| Compound | Space group | System | Method | Result |
|---|---|---|---|---|
| WTi$_{2}$Si$_{2}$C$_{5}$ | R3m | - | r2SCAN | lattice constant a 3.180 Å; c lattice constant 41.00 Å; ρ$_{calc}$ 5.492 g cm⁻³; mean nearest-neighbor separation 1.943 Å; shortest bond length from Si to its first coordination sphere 1.879 Å; longest Si bond length in the first coordination shell 1.932 Å |
| C$_{12}$H$_{12}$N$_{2}$Te$_{2}$ | P$\bar{1}$ | at p = 6 GPa | HSE06+D3 | lattice constant a 6.346 Å; b-axis lattice constant 6.790 Å; c lattice constant 7.193 Å; ρ$_{calc}$ 2.900 g cm⁻³; mean nearest-neighbor separation 1.210 Å; shortest bond length from Te to its first coordination sphere 2.089 Å |